4-atom Mn cluster on clean beta-phase Si3N4(0001), best structure from the search, no reaction with the substrate by DFT (PBEsol) (remark: the same calculation in r2SCAN+rVV10 missed its lab check; an atom lies within the surface; its magnetic state differs between methods; the surface is metastable, as it has a lower form; the flat form isn't level) → reaction energy for cluster(N) → cluster(N−1) + isolated adatom, all adsorbed -0.69 eV
a 6-atom Sn cluster on Si(111), with one CH3 on each top Si atom, lowest form found, unreacted with the surface by r²SCAN+rVV10 (remark: this method missed its lab check; may include a change of the surface itself) → reaction energy for cluster(N) → cluster(N−1) + isolated adatom, all adsorbed 3.26 eV
a 6-atom Ag cluster on α-cristobalite SiO2(101) with 2.4 OSiMe3 and 2.4 OH per nm², lowest form found, unreacted with the surface by r²SCAN+rVV10 (remark: this method missed its lab check; an atom lies within the surface; may include a change of the surface itself; includes the cost of raising sunken adatoms to the surface; the program warned about an electronic state) → reaction energy for cluster(N) → cluster(N−1) + isolated adatom, all adsorbed 2.08 eV